Computed values

GGA-PBEsol run on ScNbGe in P4/nmm finished: c-axis resistivity–mean free path product = 10.22 10⁻¹⁶ Ω m²